First-principles data

formula  symmetry  case  theory  remark  result
reaction Ru(acac)2(CO)2* → Ru(CH3C(O)CC(CH3)O)(acac)(CO)2* + H* on Al-terminated RuAl(100) precovered with 1.9 acac per nm²  -  1.61 nm² cell, acac: acetylacetonate  harmonic transition-state theory on RPBE//rev-vdW-DF2  any barrier to entering the layer is left out; may be too fast, as any rise to the separated fragments isn't counted  base-10 logarithm of the reaction probability per incident gas molecule at 300 °C, if not blocked by the layer -12.4
adsorbate-free TiN(100)  -  band of the antisymmetric Si-C stretch of CH3 bonded to Si (mixed with the rock of CH3 bonded to Si; N-Si stretch of Si bonded to three C and N; the higher in wavenumber of 2 such; one mode per cell) at the reacting site after the step SiMe3Cl → SiMe3* + Cl*, computational cell 1.2 nm² in area  rev-vdW-DF2  such values missed their lab check in r2SCAN+rVV10; the product may have lower forms  harmonic vibrational frequency 710 cm-1
gas-phase ion-pair formation e⁻ + P(NEt2)2(OH) → P(NEt2)(OH)⁻ + NEt2⁺ (rearranged) + e⁻  -  -  ωB97M-V//ωB97X-D3(BJ)  not checked against measurements  0 K thermochemical threshold energy 7.58 eV
alpha-Al2O3  R-3c  interstitial manganese (Mn_i) diffusion, path: the lowest for long-range travel within one plane, charge +1  hybrid DFT (HSE06)  a change of spin could lower the barrier; a rival form or path lies close; not checked against measurements  migration volume ΔVm = ∂Em/∂P 9.1 Å³
aqueous-phase rupture of the Sn–O linkage in Sn(OH)3-OSn(OH)3, a cluster mimicking SnO2, by HF2⁻ in the presence of NH4⁺  -  pathway with the new ligand coordinating to the metal first, 3 additional explicit waters, preformed etchant complex at 1 mol/L  ωB97M-V/C-PCM//B3LYP-D4  this method missed its lab check; includes the metal's uptake of water; the metal may hold too few waters; forms with a further bridge, which can be much lower, were left out  relative Gibbs energy of the pre-reactive complex (25 °C, separated reactants as zero) -97.2 kJ mol⁻¹; G(TS1) − G(separated reactants) for Sn–F bond formation with H transfer at 25 °C -89.8 kJ mol⁻¹; relative Gibbs energy of intermediate 1 (bond intact, new group other than H2O on the metal center, 25 °C, separated reactants = 0) -141.1 kJ mol⁻¹; relative free energy of TS2 at 25 °C (Sn-F bond formation, separated reactants taken as zero) -102.2 kJ mol⁻¹; ΔG of the second intermediate vs. separated reactants (bond intact, new ligand other than H2O on the metal, 25 °C) -164.3 kJ mol⁻¹; ΔG‡ for Sn-O bond cleavage via TS3 measured from the separated reactants at 25 °C -115.3 kJ mol⁻¹
a-In–Ga–Zn–O with cation ratio In:Ga:Zn = 3:2:1  -  O atom (bonded to 3 In and 1 Zn; 3.07 Å from the defect) at an O vacancy (charge 0; the missing O was bonded to 2 In and 1 Ga; nearest metals In at 1.5 Å, In at 1.8 Å, Ga at 2.2 Å, In at 3.6 Å and Ga at 3.7 Å)  DFT (r2SCAN)  such values missed their lab check; a learned potential made the glass; the structure isn't a minimum in HSE06  ¹⁷O NMR quadrupolar coupling parameter C_Q -3.22 MHz; EFG asymmetry parameter η 0.51
monoclinic ZrO2  -  nitrogen-on-oxygen substitution paired with a gallium-on-zirconium substitution, charge +3, spin 1/2, on the O site with 3 Zr at a mean 2.09 Å, about C1 symmetry, nucleus: Zr with 7 O at 2.07 to 2.31 Å, 3.26 Å from the atom with the most spin  hybrid DFT (HSE06)  the isotropic part lacks core polarization  ⁹¹Zr anisotropic hyperfine coupling constant b (A∥ = a + 2b) -3.25 MHz
cubic Y2O3  Ia-3  Al on Y's site next to Al on Y's site, charge -1, spin 1/2, on the Y site with 6 O at a mean 2.28 Å and the Y site with 6 O at a mean 2.28 Å, about C1 symmetry, nucleus: O with 4 Y at 2.23 to 2.35 Å, 4.47 Å from the atom with the most spin  hybrid DFT (HSE06)  -  ¹⁷O A-tensor eigenvalue of smallest magnitude -11.6 MHz; principal component of A(¹⁷O) with the second-largest magnitude -11.9 MHz; principal component of A(¹⁷O) with the largest absolute value -22.5 MHz; A_iso^core(¹⁷O) 2.29 MHz
bare Ru(0001)  -  C atom (bonded to 3 H and N) of intact adsorbed HNEtMe, coverage 0.99 per nm²  r2SCAN ΔSCF on r2SCAN+rVV10 geometries  not checked against measurements  core-level C 1s binding-energy shift (relative to C bonded to 3 H and N in gaseous HNEtMe, after adding the adsorbate-free surface's work function) -0.65 eV; initial-state part of the C 1s shift (relative to C bonded to 3 H and N in gaseous HNEtMe, after adding the adsorbate-free surface's work function) 1.84 eV; final-state (screening) part of the C 1s shift (relative to C bonded to 3 H and N in gaseous HNEtMe, after adding the adsorbate-free surface's work function) -2.49 eV
baddeleyite-type HfO2  -  tantalum-on-hafnium substitution paired with a lutetium-on-hafnium substitution, most stable geometry for each charge state  HSEsol  not checked against measurements  minimum principal component of the elastic dipole tensor for q = 0 (positive = expansive) -0.6 eV; intermediate eigenvalue of the elastic dipole tensor in charge state 0 (positive for lattice expansion) 1.3 eV; largest principal value of the elastic dipole tensor in charge state 0 (positive for lattice expansion) 3.8 eV
NO adlayer on the Al-terminated NiAl (100) facet  -  slab area 1.0 × 10⁻¹⁴ cm² per cell  optB88-vdW//rev-vdW-DF2  not checked against measurements; the surface itself rearranges; at best metastable in rev-vdW-DF2  average adsorption energy per adsorbate at a coverage of 11.0 nm⁻² (negative if bound) -3.48 eV
α-quartz SiO2  P3221  Te on O's site, charge +1, spin 1/2, about C1 symmetry  DD-PBE0 on HSE06 geometries  -  total oxygen spin population 0.20 electrons; total silicon spin population 0.00 electrons; total tellurium spin population 0.79 electrons
Cu  Fm-3m  atomic I_ads on the (111) face, stepped (332) slab, no reconstruction, step type: B (close-packed, triangular microfacet), terrace width: 11.7 Å, coverage: 1 I per 7.6 Å of step, site: step, Cu coordination: 2 edge + 2 terrace + 1 foot  DFT-PBEsol  -  vertical distance above the unrelaxed step edge 0.45 Å; in-plane offset Δx from the unrelaxed step edge in the step-down direction 2.22 Å; minimum I-Cu distance 2.66 Å
AlN with an amorphous structure  -  reaction Al-N + H2S → Al-SH + H-N of one molecule with one Al-N bond, at one 1.84 Å bond picked for a low transition state, with the attacked Al bonded to 4 N, and the leaving N to 4 Al at angles of 87°, 119° and 125° to the bond, with the molecule beside it, before it reacts  r2SCAN+rVV10  a learned potential made the glass; other bonds change too  distance between the attacked Al and the leaving N 1.86 Å; separation between the Al under attack and the incoming molecule's S 2.41 Å; separation of the migrating hydrogen from the molecule-derived sulfur 1.37 Å; internuclear distance r from the migrating H to the leaving-group N 2.61 Å
near-interface N dangling bond with two Si back bonds for Si3N4 on polar-oriented GaN  -  5.3 Å from the Ga-face GaN (0001) interface (interface 1) into the amorphous Si3N4  hybrid DFT (HSE06)  one site in one model; shallow levels aren't counted  lowest-energy charge state with the Fermi level at the GaN valence band edge 1 e; stable charge state for the Fermi level at the GaN conduction band minimum -1 e
HfZrO4  Pc  La on Hf's site next to Ta on Hf's site, polar orthorhombic phase, Hf and Zr in alternate (001) planes, charge +1, spin 1/2, about C1 symmetry, nucleus: Zr with 7 O at 2.01 to 2.33 Å, 2.1 Å from the atom with the most spin  r2SCAN on HSE06 geometries  a lower, rearranged state exists; the isotropic part lacks core polarization; in a test radical the isotropic part was over 25% off the all-electron value  ⁹¹Zr anisotropic hyperfine coupling constant b (A∥ = a + 2b) 0.80 MHz
the gas-phase protolysis GeCl3I + HI → GeCl2I2 + HCl  -  -  transition-state theory with Eckart tunneling on ωB97M-V//ωB97X-D3(BJ)  this method missed its lab check on rates  log10 of the per-collision reaction probability at 100 °C in the high-pressure limit -23.9; log10 of the per-collision reaction probability at 200 °C in the high-pressure limit -19.6; log10 of the per-collision reaction probability at 300 °C in the high-pressure limit -16.9; log10 of the per-collision reaction probability at 400 °C in the high-pressure limit -14.9
Mo(acac)3 adsorbed on Mo(110) precovered with 4.6 CH3 per nm²  -  1.75 nm² cell, acac: acetylacetonate  rev-vdW-DF2  -  net Bader charge of the adsorbate -2.33 e; adsorption-induced work function change -0.57 eV; highest harmonic wavenumber of the adsorbate 3088 cm-1
the reaction Si2H6* → 2 SiH3* on Ir(111) precovered with 2.5 Me-amd per nm²  -  1.61 nm² cell, Me-amd: N,N'-dimethylacetamidinate  rev-vdW-DF2  this method missed its lab check on clean surfaces' barriers; the path may rise further; any barrier to entering the layer is left out; only an estimate, as no saddle converged  transition-state level on the energy profile, with the gas-phase reactant as zero 0.12 eV
aqueous Si-O scission with HF2⁻ as the etching species (Si(OH)3-OSi(OSiH3)3 cluster for SiO2)  -  1 M etchant, 3 more waters treated explicitly, associative channel, distinct from the lowest-lying path found  ωB97M-V/SMD//B3LYP-D4  this method missed its lab check  largest free energy barrier at 25 °C measured from the reactants or any preceding minimum 53.7 kJ mol⁻¹
4H-SiC  -  sulfur-on-carbon substitution paired with a boron-on-carbon substitution, 4H polytype, charge 0, spin 1/2, on the hexagonal site of C and the quasi-cubic site of C, about C1 symmetry, nucleus: Si with 3 C at 1.84 Å and 1 S at 2.28 Å, with the most spin  PBEsol on HSE06 geometries  probably depends on the cell's size  spin density integrated over the atom's Voronoi cell 0.166 electrons
anatase TiO2  I4_1/amd  chromium-on-titanium substitution, charge +2, spin 1, about Cs symmetry, nucleus: O with 1 Cr at 1.78 Å and 2 Ti at 2.02 Å, 1.78 Å from the atom with the most spin  hybrid DFT (HSE06)  a lower, rearranged state exists; the ground state is unsure  isotropic ¹⁷O hyperfine constant A_iso 2.58 MHz; anisotropic ¹⁷O hyperfine coupling constant b (A∥ = a + 2b) -4.08 MHz; oxygen-17 quadrupole coupling constant (QCC) -2.28 MHz; EFG asymmetry parameter η 0.07; spin density integrated over the atom's Voronoi cell -0.033 electrons; s contribution to the site's PAW-sphere spin magnetisation -0.001 electrons
HfSiO4  I41/amd  P on Si's site next to Y on Hf's site, in its lowest form at each charge  DD-r2SCAN  not checked against measurements  relaxation volume at charge +1, Fermi level at the top of the valence band 8.1 Å³; relaxation volume (charge state +1, electron reservoir at the CBM) 12.0 Å³
amorphous In-Ga-O with In:Ga = 1:5  -  Ga atom (bonded to 4 O; to 5 O without the defect; 2.30 Å from the defect) at an O vacancy (charge 0; the missing O was bonded to 3 Ga; nearest metals Ga at 1.5 Å, Ga at 1.6 Å, Ga at 2.3 Å, In at 3.5 Å and Ga at 3.7 Å)  DFT (r2SCAN)  not checked against measurements; a learned potential made the glass; with the core hole its sign may differ  initial-state Ga 1s core-level shift (CLS) from the mean Ga binding energy in the defect-free film 0.04 eV; initial-state gallium 1s core-electron binding energy minus that of the same atom without the defect 0.28 eV